DFT results

Q: What does GGA-PBE give for K2AgMnCl6 (P21/c)?
A: The E_f is -1.34 eV per atom.

Task: estimate the r2SCAN+U result for PbMnTeO₆ (P312).
Answer: E_f -1.53 eV per atom

Q: What does GGA-PBE give for Ti₆FeSb₂ (Fm3̄m)?
A: The E_f is -0.22 eV per atom.

Q: What does GGA-PBEsol give for TiCo₄P₂ (P4₂/mnm)?
A: The E_f is -0.74 eV per atom.

Q: What does r²SCAN give for WReNi₂ (Pmmn)?
A: The E_f is 0.00 eV per atom.

Task: estimate the r²SCAN result for AgCu(SeO3)2 (P21/m).
Answer: E_f -0.66 eV per atom

Task: estimate the r²SCAN result for Pt₄AlSi (R3̄m).
Answer: E_f -0.86 eV per atom

Q: What does HSE give for LuHfO₃F (P2₁)?
A: The E_f is -3.76 eV per atom.

Task: estimate the r2SCAN+rVV10 result for Ba₂ScO₃I (P4/nmm).
Answer: E_f -3.15 eV per atom

Q: What does r²SCAN give for Gd₂ZnSi₂H (P4/mbm)?
A: The E_f is -0.60 eV per atom.

Task: estimate the r²SCAN result for EuPd₂ (Fd3̄m).
Answer: E_f -0.75 eV per atom

Q: What does r2SCAN+rVV10 give for Zn₂P₂S₆ (C2/m)?
A: The E_f is -0.53 eV per atom.

Q: What does r2SCAN+U give for Ca7Fe2O10 (R-3m)?
A: The E_f is -2.86 eV per atom.

Task: estimate the r²SCAN result for Li₂SiS₃ (Pna2₁).
Answer: E_f -1.21 eV per atom

Q: What does r2SCAN+rVV10 give for NiMnO2F2 (Cmmm)?
A: The E_f is -2.09 eV per atom.

Task: estimate the r²SCAN result for PdPb₃ (Cmce).
Answer: E_f -0.17 eV per atom